First-principles data

Within r2SCAN, a (111)-oriented spinel MnSc2Se4 surface is found to have a surface energy of 0.68 J/m².
The (310) surface of Nb6C5 in Pmmm was studied in r2SCAN, where its surface energy equals 1.88 J/m².
a (21-30)-oriented C1 Ca1 F1 K1 O3 surface in No. 187 was studied in r2SCAN, where its surface energy equals 0.54 J/m².
Within r2SCAN, a (10-13)-oriented In1 La1 Pd2 surface in No. 194 is found to have a surface energy of 1.01 J/m².
a (112)-oriented Ge1 Rh1 Zr1 surface in No. 62 was studied in r2SCAN, where its surface energy equals 1.85 J/m².
Within r2SCAN, a (110)-oriented Ca1 Ga4 surface in No. 139 is found to have a surface energy of 0.67 J/m².
a (100)-oriented Ge2 Th1 surface in No. 65 was studied in r2SCAN, where its surface energy equals 1.10 J/m².
a (100)-oriented Bi2 Sc5 Si2 surface in No. 64 was studied in r2SCAN, where its surface energy equals 0.59 J/m².